Computed values

At the r2SCAN+rVV10 level, CrB-type NiB(110)/scheelite CaWO$_4$(001) (remark: this method failed a lab check: work of separation) shows an ideal work of separation (W$_{sep}$) of 0.619 J/m2.